Computed values

1. MnCoB₂ [P2₁/m]: DFT-PBE average of the 7 shortest interatomic distances from the Mn site 2.154 angstrom